First-principles data

With r2SCAN meta-GGA, we obtain for BaYAg10 [Pmmm, #47] a cell volume per atom of 21 Å^3/atom.
Calculations on Ru2Sn13 [P-1, #2] with r2SCAN meta-GGA yield a cell volume per atom of 26 Å^3/atom.
Calculations on Al3BC3 [P63/mmc, #194] with r2SCAN meta-GGA yield a cell volume per atom of 11 Å^3/atom.
Calculations on Cs3Er(AsO4)2 [P-3m1, #164] with r2SCAN meta-GGA yield a cell volume per atom of 19 Å^3/atom.